DFT results

When gaseous InMe2(OCH2CF3)⁻ (doublet, anion of: dimethyl(2,2,2-trifluoroethoxo)indium) is calculated with ωB97X-D3(BJ), the Hirshfeld charge on the In atom is 0.21 e, the least positive Hirshfeld charge on one methyl ligand is -0.33 e, the most positive Hirshfeld charge on one methyl ligand is -0.32 e, the Hirshfeld charge on the 2,2,2-trifluoroethoxo ligand is -0.56 e, the Hirshfeld spin population on the In atom is 0.72 and the Hirshfeld spin population on each methyl ligand is 0.11.